Calculated properties

When the etch step (*Ge)2(*GeH)Ge(SH) + HF(g) + HF(g) → (*Ge)2(*GeH)GeF + HF(g) + H2S(g) (HF replacing SH, with a second HF as the proton's relay) on Ge(100)-(2×1) with one SH and one H on each dimer, all SH on the same side of the dimer row (at the site Ge, initially S at 2.26 Å and Ge at 2.45, 2.46, 2.50 Å, surface cell of 1.28 nm²) is calculated with transition-state theory on ωB97M-V//r2SCAN+rVV10 with a CCSD(T) cluster correction (remark: r2SCAN+rVV10 missed its lab check on barriers), the base-10 logarithm of the forward rate constant in s⁻¹ at 25 °C, with the adsorbed state as the initial state is -8.3, the base-10 logarithm of the forward rate constant in s⁻¹ at 250 °C, with the adsorbed state as the initial state is 0.4 and the base-10 logarithm of the forward rate constant in s⁻¹ at 600 °C, with the adsorbed state as the initial state is 5.1.